At the r2SCAN on HSE06 geometries level, the Mg_Si-V_C associate in 4H-silicon carbide (4H host, Si-sublattice h site and C-sublattice k site, +1 charge state, spin-1/2, near-C1 symmetry) shows a net spin on all the C atoms of 0.91 electrons, a net spin on all the Mg atoms of 0.05 electrons and a net spin on all the Si atoms of 0.04 electrons.
At the DD-PBE0 on HSE06 geometries level, the point defect C_O in β-gallium(III) oxide in C2/m, No. 12 (q = +1, S = 1/2, 3-fold coordinated O site with a mean Ga–O distance of 1.87 Å, approximate Cs symmetry) (remark: this charge is never the stable one) shows a net spin on all the C atoms of 0.61 electrons, a net spin on all the Ga atoms of 0.12 electrons and a net spin on all the O atoms of 0.27 electrons.
According to hybrid DFT (HSE06), the C_Si-C_i associate in silicon-I (spin-1/2 center with charge -1 and roughly C_2v symmetry) has a net spin on all the C atoms of 0.63 electrons and a net spin on all the Si atoms of 0.37 electrons.
According to hybrid DFT (HSE06), the C_O-Mg_Si associate in low quartz (silica) (spin-1 center in the 0 charge state, symmetry close to C1) (remark: the ground state is unsure) has a net spin on all the C atoms of 1.57 electrons, a net spin on all the Mg atoms of 0.01 electrons, a net spin on all the O atoms of 0.31 electrons and a net spin on all the Si atoms of 0.11 electrons.
At the hybrid DFT (HSE06) level, the C_O-V_O associate in monoclinic zirconium dioxide (S = 1/2 center of charge +1 and roughly C1 symmetry, on one O site coordinated by 4 Zr at 2.21 Å on average and another by 3 Zr at 2.09 Å on average) (remark: this charge is never the stable one) shows a net spin on all the C atoms of 0.69 electrons, a net spin on all the O atoms of 0.19 electrons and a net spin on all the Zr atoms of 0.12 electrons.
According to PBEsol on HSE06 geometries, the point defect F_C in diamond (carbon) (S = 3/2 center, net charge 0, symmetry ~C3v) (remark: a state with opposed spins is lower; not HSE06's ground state) has a net spin on all the C atoms of 2.80 electrons and a net spin on all the F atoms of 0.20 electrons.
At the r2SCAN on HSE06 geometries level, the point defect C_O in rock-salt magnesium oxide (defect charge +1, electron spin 3/2, local symmetry close to Oh) shows a net spin on all the C atoms of 2.18 electrons, a net spin on all the Mg atoms of 0.26 electrons and a net spin on all the O atoms of 0.56 electrons.
At the DD-PBE0 on HSE06 geometries level, the C_Si-C_Si associate in beta-silicon nitride (net charge +1, electron spin 1/2, roughly Cs local symmetry) shows a net spin on all the C atoms of -0.01 electrons, a net spin on all the N atoms of 1.00 electrons and a net spin on all the Si atoms of 0.01 electrons.
At the r2SCAN on HSE06 geometries level, C on O's site next to a vacancy of O in HfZrO4 in Pc (polar orthorhombic phase, Hf and Zr in alternate (001) planes, charge +3, spin 1/2, on the O site with 1 Hf and 2 Zr at a mean 2.11 Å and the O site with 2 Hf and 1 Zr at a mean 2.11 Å, about C1 symmetry) shows a net spin on all the C atoms of 0.65 electrons, a net spin on all the Hf atoms of 0.07 electrons, a net spin on all the O atoms of 0.21 electrons and a net spin on all the Zr atoms of 0.07 electrons.